Computed values

crystal & space group & case & functional & remark & result \\
\hline
cubic gallium arsenide & - & Zn substitutional on Ga neighboring an O substitutional on As, charge 0, atom: As with 1 Zn at 2.38 Å and 3 Ga at 2.43 to 2.45 Å, 2.4 Å from the defect & r²SCAN & - & ground-state partial charge on arsenic from Bader analysis -0.69 e; change in As Bader charge relative to the perfect crystal -0.02 e \\
aqueous reaction H14F2Si10 (SMILES F[Si]1(F)[SiH]2[SiH2][SiH]3[SiH2][SiH]([SiH2]2)[SiH2][SiH]1[SiH2]3) + NH2OH → H17F2NOSi10 (SMILES NO[Si](F)(F)[SiH]1[SiH2][SiH]2[SiH2][SiH2][SiH2][SiH]([SiH2]2)[SiH2]1) & - & 1 molar in pure water, molecules treated as undissociated, explicit solvent omitted & ωB97M-V/C-PCM//B3LYP-D4 & checked against only a few measurements & reaction free energy at 25 °C -66.4 kJ/mol \\
ZrC & Fm-3m & O migration by the interstitial mechanism, at rest O takes a site of C and pushes that atom out, under 1 bar each of H2O and H2, as if the solution stayed dilute and no compound formed & RPBE + harmonic transition-state theory on rescaled r2SCAN geometries and vibrations & not checked against measurements; reaching this path from the most stable site may cost more & log₁₀ of the permeability Φ (atoms m⁻¹ s⁻¹) at 100 °C -29.1; log₁₀ of the permeability Φ (atoms m⁻¹ s⁻¹) at 400 °C -6.9; log₁₀ of the permeability Φ (atoms m⁻¹ s⁻¹) at 800 °C 3.4 \\
CoFe & Pm-3m & in tension along [111], other stresses relaxed & PBEsol & past the first instability in PBEsol & ρv² of the slowest elastic wave at 20% elongation 10.3 GPa \\
Si dangling bond backed by two O and one Si near the SiO$_{2}$/Si(110) interface & - & 1.4 Å into the amorphous SiO2 from interface 1, total charge 0, reaction: Si-Cl + H2O → Si-OH + HCl & HISS + transition-state theory with a kT/h prefactor & one path at one site in one model; a higher saddle may be missing; not checked against measurements & log10 of the ZPE-corrected forward rate constant in s⁻¹ at 125 °C -2.4; log10 of the ZPE-corrected forward rate constant in s⁻¹ at 400 °C 4.1; zero-point-corrected log10 of the reverse reaction rate in s⁻¹ at 125 °C -3.8; zero-point-corrected log10 of the reverse reaction rate in s⁻¹ at 400 °C 3.2 \\
θ-tantalum nitride & #187 & vacant Ta site neighboring an Ag substitutional on Ta, at the global minimum of its migration energy profile & PBEsol & not checked against measurements & defect relaxation volume -1.5 Å³ \\
m-zirconia & - & Ta substitutional on Zr neighboring a Sr substitutional on Zr, charge -2, spin 1/2, about C1 symmetry, nucleus: O with 3 Zr at 2.07 to 2.36 Å and 1 Ta at 2.27 Å, 2.27 Å from the atom with the most spin & PBEsol on HSE06 geometries & - & ¹⁷O Fermi contact term 0.59 MHz; ¹⁷O anisotropic hfi parameter (A∥ − a)/2 -3.09 MHz; net spin within the atom's Voronoi cell 0.036 electrons \\
Ti2AlC & P63/mmc & Hf migration by the vacancy mechanism, on Al's site, paired with a vacancy of Al & r²SCAN & not checked against measurements & binding energy of the solute–vacancy pair (positive values mean binding) 0.01 eV \\
InGaZnO4 & P2/m & W on Ga's site, Ga and Zn ordered in rows, charge +2, spin 1/2, about Cs symmetry, nucleus: In with 6 O at 2.15 to 2.32 Å, 3.73 Å from the atom with the most spin & PBEsol on HSE06 geometries & sensitive to the k-mesh; the isotropic part lacks core polarization & isotropic hyperfine coupling constant a$_{iso}$ for ¹¹⁵In 43.2 MHz; anisotropic ¹¹⁵In hyperfine interaction constant b (A∥ = a + 2b) 3.39 MHz \\
α-cristobalite SiO$_{2}$(101) slab with Si-H coverage of 4.9/nm² & - & C atom (in C5H9O2; bonded to 3 H and C; one of 2 alike) of reacted acetylacetone (enol) (turned into C5H9O2 (with H from the slab, on Si)), coverage 0.61 × 10¹⁴ cm⁻² & PBEsol ΔSCF on r2SCAN+rVV10 geometries & not checked against measurements; other products may be lower & core-level shift of C 1s with respect to the C bonded to 3 H and C in gaseous acetylacetone, averaged over 2 such atoms -1.04 eV \\
W replacing Zn, plus added H, near the interface of an amorphous HfO$_{2}$ layer on amorphous InGaZn$_{4}$O$_{7}$ & - & within non-crystalline HfO$_{2}$, 0.3 Å from interface no. 1 & r²SCAN & one site in one model; one charge is only metastable; the glass itself may hold the carrier; the passivant doesn't stay bonded at the defect; includes a wider rearrangement of the stack; the same calculation in HSE06 missed its lab check & thermodynamic transition level ε(+5/+4) relative to the valence band maximum of amorphous InGaZn$_{4}$O$_{7}$ 2.02 eV \\
polar orthorhombic ZrO$_{2}$ (space group 29) with cation-site Lu at 6.25% and compensating O vacancies on 1.56% of the O sublattice & - & -2% biaxially strained (111) film, disorder represented by a single Zr$_{30}$Lu$_{2}$O$_{63}$ SQS, concerted polarization flip, polar and spacer layers exchanging roles & PBEsol & the same calculation in r2SCAN+rVV10 missed its lab check; real films switch at far lower fields & intrinsic coercive field for forward switching, from the steepest slope of the energy path 8.3 MV/cm; E$_{c}$,int from the path's maximum slope, backward direction 5.8 MV/cm \\
AlAs (F-43m) with Si on 3.12% of the Al sites (6.8×10²⁰ cm⁻³) & - & periodic array of neutral dopants, at the undoped r2SCAN lattice, no spin-orbit coupling & HSE06 on r2SCAN geometries & not checked against measurements & number of free electrons per dopant atom 1; calculated undoped host band gap 2.086 eV \\
amorphous multicomponent oxide with In, Ga and Zn cations in a mole ratio of 1:1:4 & - & O atom (of those within 4 Å) whose 1s level changes most at an O vacancy (charge +2) & LAK with a full core hole on r2SCAN geometries & such values missed their lab check; a learned potential made the glass; some sites include a lasting rearrangement of the glass & chemical shift of the O K-edge NEXAFS onset from the same atom's defect-free value, mean across the 4 sites with 1 Ga and 3 Zn in the first coordination shell 0.34 eV; per-atom defect-induced shift of the O K-edge onset, averaged over the 5 O sites coordinated by 1 In, 1 Ga and 1 Zn -0.39 eV; edge-onset shift of the O K-edge X-ray absorption, same atom with versus without the defect, mean over 4 sites bonded to 4 Zn -0.33 eV; defect-induced shift of the O K-edge XANES centroid for the same atom (mean of 24 sites) -0.14 eV; O K-edge absorption centroid shift relative to the same atom without the defect, minimum over 24 sites -0.83 eV; first-moment (centroid) shift ΔE of the O K-edge absorption versus the same atom in the defect-free host, highest of 24 sites 0.19 eV \\
uncharged 180° domain wall in an SnS-type monolayer of Sn2SeTe (Sn and Se above, Sn and Te below) & - & started on a row with a lower metal, two walls per 6 cells & LDA & not checked against measurements; the walls overlap; the wall may be at a saddle, and functionals differ widely & domain wall formation energy (< 0 when stripe domains are lower in energy) 6.69 meV/Å; maximum polar displacement between domain walls normalized to the single-domain value 0.39 \\
gas-phase dissociative electron attachment e⁻ + HfCpBr2 → HfBr2⁻ + Cp & - & - & CCSD(T)//ωB97X-D3(BJ) & not checked against measurements & 0 K thermochemical limit for the reaction 3.25 eV \\
amorphous In-Ga-Zn oxide (In:Ga:Zn = 1:2:1) & - & O atom (of a hydroxyl; neighbours Ga at 1.85 Å (which has 4 O), Zn at 2.10 Å (4 O), Zn at 2.23 Å (3 O); H at 1.017 Å; 1.02 Å from the defect) at interstitial H (charge -1; as a hydroxyl; nearest metals Ga at 2.2 Å, Zn at 2.4 Å, Zn at 2.5 Å, Ga at 2.5 Å and Zn at 2.6 Å) & HSE06 on r2SCAN geometries & such values missed their lab check; a learned potential made the glass; metals trap two of the electrons, and in HSE06 such forms are almost never as stable as charge +1; includes a lasting rearrangement of the glass & nuclear quadrupole coupling constant C_Q of ¹⁷O 4.64 MHz; quadrupolar asymmetry parameter η$_{Q}$ 0.76 \\
Si(100)-(2×1), with one H on each dimer atom & - & band of the rock of CH2 bonded to C and N (mixed with the rock of CH3 bonded to C; 3 modes per cell) at the reacting site after the step Si-H* + Hf(NEtMe)4 → Si-Hf(NEtMe)3* + HNEtMe, 1.2 nm² cell & r2SCAN+rVV10 & not checked against measurements; the product may have lower forms & I$_{IR}$ per cell (E ⊥ surface) 0.2 km/mol \\
reaction Ru(CH3C(CH2)CC(CH2)CH3)(dmpd)* → Ru(dmpd)* + CH3C(CH2)CC(CH2)CH3* on Ru(10-11) & - & dmpd: 2,4-dimethylpentadienyl & optB88-vdW//rev-vdW-DF2 & the same calculation in rev-vdW-DF2 missed its lab check; close to its periodic image, so may depend on the cell's size & E$_{a}$ from the adsorbed reactant 0.56 eV \\
O occupying an interstitial site under the (131) surface of TiSi$_{2}$ in the C54 structure with mixed Si/Ti termination & - & a < b < c, areal density 1.4 O nm⁻², lowest-energy site between 2.15 and 4.3 Å deep & RPBE on rescaled rev-vdW-DF2 geometries & the same calculation in rev-vdW-DF2 missed its lab check on pure metals & O incorporation energy referenced to gaseous H$_{2}$O minus H$_{2}$ (negative means exothermic) 1.37 eV; E$_{rel}$ with respect to O_ads 2.90 eV \\
the gas-phase ligand exchange Ti(N(CH3)2)2Cl2 + Al(CH3)3 → Ti(N(CH3)2)2(CH3)Cl + Al(CH3)2Cl & - & - & transition-state theory with Eckart tunneling on PW6B95-D3(BJ)//ωB97X-D3(BJ) & not checked against measurements; overstated, as the saddle lies below the reactants & common logarithm of the high-pressure limiting rate coefficient in cm³ molecule⁻¹ s⁻¹ at 100 °C -13.1; common logarithm of the high-pressure limiting rate coefficient in cm³ molecule⁻¹ s⁻¹ at 200 °C -13.7; common logarithm of the high-pressure limiting rate coefficient in cm³ molecule⁻¹ s⁻¹ at 300 °C -14.1; common logarithm of the high-pressure limiting rate coefficient in cm³ molecule⁻¹ s⁻¹ at 400 °C -14.3 \\
F_O defect in a-In-Ga-Zn-O with a cation ratio of In:Ga:Zn = 1:3:2 & - & relative to half a molecule each of F$_{2}$ and O$_{2}$, electron chemical potential at the CBM, O site with original nearest neighbours Ga at 1.84, 1.85 Å and Zn at 1.99 Å & r²SCAN & a learned potential made the glass; not checked against measurements; one site in one model; it settled at another place or with other bonds & E$_{f}$ (q = +1) -0.86 eV \\
gaseous MgCp(OSiMe3) & - & name: (cyclopentadienyl)(trimethylsiloxo)magnesium & G0W0@ωB97X-D3(BJ)//ωB97X-D3(BJ) & not checked against measurements & binding energy of occupied level 8, counted from the highest, with levels of like energy grouped 13.9 eV; binding energy of occupied level 9, counted from the highest, with levels of like energy grouped 14.0 eV; binding energy of occupied level 10, counted from the highest, with levels of like energy grouped 15.6 eV; binding energy of occupied level 11, counted from the highest, with levels of like energy grouped 17.8 eV; binding energy of occupied level 12, counted from the highest, with levels of like energy grouped 18.3 eV; binding energy of occupied level 13, counted from the highest, with levels of like energy grouped 21.6 eV \\
amorphous In-Ga-O with In:Ga = 2:1 & - & Ga atom (bonded to 4 O at 1.84 to 1.91 Å), defect-free quenched configuration #8 & r²SCAN & such values missed their lab check; a learned potential made the glass & ⁷¹Ga quadrupole coupling C_Q (eQV_zz/h) 11.7 MHz; quadrupolar asymmetry parameter η$_{Q}$ 0.69 \\
the reaction Ir(hfac)(CO)2* → Ir(hfac)(CO)* + CO* on Ir(111) precovered with 7.4 Si per nm² & - & 1.61 nm² cell, hfac: hexafluoroacetylacetonate & rev-vdW-DF2 & this method missed its lab check on clean surfaces' barriers; the surface itself rearranges; the barrier may be too high, as the path starts above the reactants' lowest state & E$_{a}$ from the adsorbed reactant 1.79 eV \\
bond-breaking step MoO$_{2}$F$_{2}$* → MoOF$_{2}$* + oxygen adatom on molybdenum (110) with a preadsorbed NH density of 10.7 nm⁻² & - & in-plane cell area 1.12 nm² & harmonic transition-state theory on RPBE//rev-vdW-DF2 & the layer rearranges into a higher form than its reference, and a lower one may exist; the barrier may be too high, as the path starts above the reactants' lowest state; the saddle has no imaginary mode on a rigid slab; the saddle is mainly another motion than the bond's breaking; may be too fast, as any rise to the separated fragments isn't counted & log10 of the forward rate constant in s⁻¹ at 200 °C 5.1; log10 of the forward rate constant in s⁻¹ at 300 °C 6.4; log10 of the forward rate constant in s⁻¹ at 400 °C 7.3 \\
single HF molecule on a pristine free-standing InSe monolayer & - & - & rev-vdW-DF2 on r2SCAN+rVV10 geometries & r2SCAN+rVV10 missed its lab check on the few such cases measured & physisorption energy E$_{phys}$ (negative if exothermic) -0.148 eV \\
clean InP(110) & - & C atom (bonded to H and 2 C; one of 3 alike) of intact adsorbed pyridine, coverage 0.68 × 10¹⁴ cm⁻² & HSE06 ΔSCF on r2SCAN+rVV10 geometries & not checked against measurements; less sure, as electrons probably drifted into a level that the hole pulls down & shift in C 1s binding energy relative to C with H and 2 C neighbours in gas-phase pyridine, averaged over 3 such atoms -0.38 eV \\
exchange reaction Ti(CH$_{3}$)F$_{3}$(g) + Al(CH$_{3}$)$_{3}$(g) → Ti(CH$_{3}$)$_{2}$F$_{2}$(g) + Al(CH$_{3}$)$_{2}$F(g) & - & - & collision-limit rate theory on PW6B95-D3(BJ)//ωB97X-D3(BJ) & not checked against measurements; no saddle was found, and the real rate may be far lower & common logarithm of an upper bound on the second-order rate coefficient in cm³ molecule⁻¹ s⁻¹ at 100 °C in the infinite-pressure limit -9.7; common logarithm of an upper bound on the second-order rate coefficient in cm³ molecule⁻¹ s⁻¹ at 200 °C in the infinite-pressure limit -9.6; common logarithm of an upper bound on the second-order rate coefficient in cm³ molecule⁻¹ s⁻¹ at 300 °C in the infinite-pressure limit -9.5; common logarithm of an upper bound on the second-order rate coefficient in cm³ molecule⁻¹ s⁻¹ at 400 °C in the infinite-pressure limit -9.5 \\
Co(CO)$_{3}$(NO)_ad → Co(CO)$_{3}$_ad + NO_ad on Co-precovered CoSi$_{2}$(111) (Si-term., 5.4 Co_ad/nm²) & - & in-plane cell area 1.12 nm² & rev-vdW-DF2 & this method missed its lab check on clean surfaces' barriers; an adsorbed state may be short-lived; it may split as it lands & E$_{a}$ from the adsorbed reactant 0.75 eV \\
TiN & Fm-3m & B step (close-packed, with a triangular microfacet) on the Ti-ended (111) surface, unreconstructed, one layer high & LDA on rescaled PBEsol geometries & the same calculation in r2SCAN+rVV10 missed its lab check; the unreconstructed terrace may be unstable against steps & isolated-step energy per unit length (extrapolated from terrace widths of 6.0 to 13.8 Å) -198.5 meV/Å \\
rutile titanium dioxide & - & Os substitutional on Ti, charge -1, spin 1/2, about C2h symmetry, nucleus: Os with 6 O at 2.00 to 2.06 Å, part of the defect and with the most spin & PBEsol on HSE06 geometries & transition-metal guests' couplings missed their lab check; much of the isotropic part may be the PAW potential's error; the PAW potential made test molecules' isotropic parts too large; the orbital term is left out, and may be large; the isotropic part lacks core polarization & A$_{iso}$(¹⁸⁹Os) -210 MHz \\